Simulation summary

- Na2GaAlSi2O8 (space group P-4): r2SCAN static dielectric constant 5.4
- KNaB10C2 (space group P4/nmm): r2SCAN static dielectric constant 7.6